DFT results

crystal & space group & theory & result & measured \\
\hline
AgF6InK2 & R-3 & DFT-r2SCAN & per-atom electron population of the occupied K(3p) states 6.0; potassium 3p band centre (filled states only, valence band top at zero) -12.09 eV; per-atom electron population of the occupied Ag(4d) states 9.9; silver 4d band centre (filled states only, valence band top at zero) -0.77 eV; per-atom electron population of the occupied In(5s) states 0.4; indium 5s band centre (filled states only, valence band top at zero) -6.36 eV & - \\
MnNbO8P2 & P21/m & r2SCAN+U shifted to the HSE06 gap & static index of refraction (electronic only) 1.80; ε∞ 3.23; refractive index at a wavelength of 589 nm 1.94; long-wavelength refractive-index anisotropy 0.044; double refraction for 589 nm light 0.217; photon energy hν at the 1 per micron onset of direct absorption 2.13 eV & - \\
Au2SnSr & P63/mmc & DFT-r2SCAN & Sr-site Vzz -1.40 ×10²¹ V/m²; EFG asymmetry (Sr) 0.00; magnitude of the Sr quadrupole coupling constant 10.3 MHz; highest-frequency Sr NQR line 1.72 MHz; Sn-site Vzz -3.42 ×10²¹ V/m²; EFG asymmetry (Sn) 0.00 & - \\
Al3Pd12Ti & P4/mmm & DFT-r2SCAN & 3d-projected local density of states at the Fermi level per eV per titanium atom 0.66; 4d-projected local density of states at the Fermi level per eV per palladium atom 0.63; 3p-projected local density of states at the Fermi level per eV per aluminum atom 0.12 & - \\
Ge2MgTm2 & P4/mbm & DFT-r2SCAN & mean atoms-in-molecules (AIM) charge on Tm 1.43 e; mean atoms-in-molecules (AIM) charge on Mg 1.08 e; mean atoms-in-molecules (AIM) charge on Ge -1.96 e & - \\
AgCa2Pt4Si3 & P-4m2 & DFT-r2SCAN & E_form -0.9 eV per atom & - \\
CuInS2 & Pna21 & DFT-HSE06 & calculated band gap Eg 1.2 eV & CuInS2 (I-42d): band gap = 1.54 eV (direct) \\
Ta5P3 & Pnma & DFT-r2SCAN & density of states at the Fermi energy including spin-orbit interaction 0.47 per eV per atom; cohesion energy calculated with SO coupling 6.81 eV per atom & - \\